The band of the skeletal bend at CH bonded to two C and Ru (mixed with the antisymmetric Ru-C stretch of CH bonded to two C and Ru; the lower in wavenumber of 2 such; 2 modes per cell) at the reacting site after the step RuCp2 → Ru(C5H5)* + C5H5* on pristine Rh(111) (lateral cell size 1.0 nm²) was studied in DFT (PBEsol) (remark: such values missed their lab check in r2SCAN+rVV10; the product may have lower forms), where its mean harmonic wavenumber weighted by IR intensity equals 559 cm⁻¹.
A gain peak (mostly the N-H stretch of hydrogen-bonded NH bonded to two Si) in the infrared difference spectrum (after less before, reacting groups only, field normal to the surface, 20 cm-1 line width) of the step N-H* + HfBr4 → N-HfBr3* + HBr on β-Si<sub>3</sub>N<sub>4</sub>(0001) covered with NH<sub>2</sub> (6.0 nm⁻²) and NH (6.0 nm⁻²) (lateral cell size 1.5 nm²) was studied in r²SCAN+rVV10 (remark: such values missed their lab check in r2SCAN+rVV10; the product may have lower forms), where its harmonic wavenumber equals 3105 cm⁻¹.
Within r2SCAN meta-GGA, the F–O complex (FS–OS) in molybdenite (molybdenum disulfide) (space group P6<sub>3</sub>/mmc) (2H polytype, at the measured lattice, charge +1, C3v symmetry, local vibrational mode: the 3rd highest of 3, mostly of atoms other than the defect's O and F, in a phonon gap) (remark: its lab check passed, but had no case like this) is found to have a harmonic wavenumber of 258 cm⁻¹ and a harmonic LVM frequency with the defect's ¹⁶O replaced by ¹⁸O of 257 cm⁻¹.
Within r²SCAN+rVV10, the band of the antisymmetric deformation of CH3 bonded to N (mixed with the umbrella of CH3 bonded to N; 12 modes per cell) at the reacting site after the step Ge-H* + Hf(NMe2)4 → Ge-Hf(NMe2)3* + HNMe2 on hydrogen-terminated germanium (111) with one hydrogen atom on every surface atom (lateral cell size 1.2 nm²) (remark: the product may have lower forms) is found to have a mean harmonic wavenumber weighted by IR intensity of 1479 cm⁻¹ and an ω<sub>harm</sub> (D in place of H) of 1061 cm⁻¹.
The band of the symmetric Hf-O stretch of OH bonded to two Hf (mixed with the Hf-O stretch of OH bonded to Hf; one mode per cell) at the reacting site before the step O-H* + HfCl4 → O-HfCl3* + HCl on amorphous HfO<sub>2</sub> surface with 6.7 OH groups per nm² (lateral cell size 1.2 nm²) was studied in rev-vdW-DF2 (remark: such values missed their lab check in r2SCAN+rVV10; one small patch, and a learned potential made the glass; less sure, as it couples to atoms that were held), where its harmonic wavenumber equals 502 cm⁻¹.
The band of the Si-O stretch of O bonded to Hf and Si (one mode per cell) at the reacting site before the step O-Hf(C5H5)(OH)2* + H2O → O-Hf(OH)3* + CpH (earlier: HfCp(NMe2)3 binds at O-H and loses NMe2 as HNMe2, then H2O replaces the grafted group's NMe2 with OH, releasing HNMe2 (twice)) on OH-terminated α-cristobalite SiO<sub>2</sub>(101) with 4.9 single Si-OH groups per nm² (lateral cell size 1.6 nm²) was studied in DFT (PBEsol) (remark: such values missed their lab check in r2SCAN+rVV10), where its harmonic wavenumber equals 1041 cm⁻¹.
Within rev-vdW-DF2, the band of the Ir-F stretch of F bonded to Ir (one mode per cell) at the reacting site before the step F* + SiF3* → SiF4 (earlier: SiF4 dissociates at its bond to F) on pristine Ir(111) (lateral cell size 1.0 nm²) (remark: such values missed their lab check in r2SCAN+rVV10) is found to have a harmonic wavenumber of 520 cm⁻¹.
Within PBEsol at r²SCAN's lattice, the Al–C complex (AlSi–CSi) in 3C-silicon carbide (space group F-43m) (3C polytype, charge -1, Cs symmetry, local vibrational mode: the highest of 4, mostly of atoms other than the defect's C, in a phonon gap) (remark: its lab check passed, but had no case like this) is found to have a harmonic wavenumber of 701 cm⁻¹.
The band of the bend of OH bonded to two Al (mixed with the bend of OH bonded to two Al and Mo; the 4th highest in wavenumber of 7 such; one mode per cell) at the reacting site before the step O-H* + (O)2MoF4* → (O)3MoF3* + HF (earlier: MoF6 binds at O-H and loses F as HF, then the grafted group loses F as HF to another O-H) on hydroxylated α-Al2O3(0001), with 15.3 bridging OH per nm² (1.4 nm² cell) was studied in r²SCAN+rVV10 (remark: such values missed their lab check in r2SCAN+rVV10), where its harmonic wavenumber equals 837 cm⁻¹.
Within DFT (PBEsol), the band of the antisymmetric deformation of CH3 bonded to two Zn (2 modes per cell) at the reacting site after the step AlMe2* → AlMe* + Me* (earlier: AlMe3 monomer dissociates at its bond to Me) on bare amorphous InGaZnO4 (1.2 nm² cell) (remark: such values missed their lab check in r2SCAN+rVV10; one small patch, and a learned potential made the glass; the product may have lower forms) is found to have a mean harmonic wavenumber weighted by IR intensity of 1382 cm⁻¹.
The Al–N complex (AlSn–NO) in rutile tin dioxide (space group P4<sub>2</sub>/mnm) (charge +4, C1 symmetry, local vibrational mode: the 3rd highest of 6 found about its light atoms, mainly a stretch of O-Al) was studied in PBEsol at r²SCAN's lattice (remark: its lab check passed, but had no case like this; the defect has a further local mode, which wasn't calculated), where its harmonic wavenumber equals 834 cm⁻¹.
Within HSE06 at r²SCAN's lattice, the Mo–O complex (Mo<sub>In</sub>–O<sub>i</sub>) in bixbyite indium oxide (charge +1, C1 symmetry, local vibrational mode: the 3rd highest of 6, mostly of atoms other than the defect's O) (remark: its lab check passed, but had no case like this) is found to have a harmonic wavenumber of 685 cm⁻¹.
The band of the symmetric As-H stretch of AsH2 bonded to Ge (mixed with the Si-H stretch of SiH bonded to three Si; one mode per cell) at the reacting site after the step AsH3(g) → AsH2* + H* (at two bonded surface atoms (bare Ge and bare Ge)) on otherwise hydrogen-terminated Si(110) surface (lateral cell size 1.3 nm²) was studied in DFT (PBEsol) (remark: the product may have lower forms), where its harmonic wavenumber equals 2090 cm⁻¹.
The band of the bend of CH bonded to two C and N (the higher in wavenumber of 2 such; 2 modes per cell) at the reacting site after the step SiH3(NiPr2) → SiH3* + NiPr2* on bare Mo(110) (1.1 nm² cell) was studied in rev-vdW-DF2 (remark: such values missed their lab check in r2SCAN+rVV10; the product may have lower forms), where its mean harmonic wavenumber weighted by IR intensity equals 1293 cm⁻¹.
Within r2SCAN meta-GGA, As on Ga's site next to interstitial H in zinc-blende GaAs (space group F-43m) (charge +1, C3v symmetry, local vibrational mode: the 2nd highest of 2, a bend or wag of H across its bond to As, 2-fold degenerate) is found to have a harmonic wavenumber of 731 cm⁻¹, a harmonic vibrational frequency (64-site supercell, single k-point) of 732 cm⁻¹ and a harmonic frequency with the defect's H replaced by D of 519 cm⁻¹.
The B–O complex (B<sub>Ge</sub>–O<sub>i</sub>) in zinc-blende SiGe (space group F-43m) (an ordered alloy, charge -1, Cs symmetry, local vibrational mode: the 8th highest of 11, mostly of atoms other than the defect's O and B, in a phonon gap) was studied in r2SCAN meta-GGA (remark: its lab check passed, but had no case like this), where its harmonic wavenumber equals 332 cm⁻¹.
Within PBEsol at r²SCAN's lattice, the Ge–O complex (Ge<sub>Y</sub>–O<sub>i</sub>) in bixbyite yttrium oxide (charge +2, C1 symmetry, local vibrational mode: the only one found about its light atoms, mainly a stretch of O-O) (remark: its lab check passed, but had no case like this) is found to have a harmonic wavenumber of 944 cm⁻¹.
The As–B complex (AsN–BGa) in gallium nitride (GaN) (charge +2, C1 symmetry, local vibrational mode: the 3rd highest of 8, mostly of atoms other than the defect's B) was studied in PBEsol at r²SCAN's lattice (remark: may lie within the host's longitudinal optical band), where its harmonic wavenumber equals 752 cm⁻¹.
Within DFT (PBEsol), the band of the symmetric Ru-F stretch of F bonded to three Ru (3 modes per cell) at the reacting site after the step WF4* → WF3* + F* (earlier: WF6 dissociates at its bond to F, then the fragment gives F to the face) on pristine Ru(0001) (lateral cell size 1.0 nm²) (remark: such values missed their lab check in r2SCAN+rVV10; the product may have lower forms) is found to have a mean harmonic wavenumber weighted by IR intensity of 392 cm⁻¹.
The H–H complex (H<sub>i</sub>–H<sub>i</sub>) in quartz-type germanium dioxide (charge 0, C2 symmetry, local vibrational mode: the 3rd highest of 5, a rattling of H2 mixed with its rotation, which is far from harmonic, in a phonon gap) was studied in HSE06 at r²SCAN's lattice (remark: its lab check passed, but had no case like this), where its harmonic wavenumber equals 733 cm⁻¹.
Within HSE06 at r²SCAN's lattice, the Be–Si complex (BeIn–SiIn) in indium phosphide (InP) (charge 0, Cs symmetry, local vibrational mode: the 3rd highest of 12 found about its light atoms) (remark: further local modes may be missing; the cell may be too small) is found to have a harmonic vibrational frequency (64-site supercell, single k-point) of 416 cm⁻¹.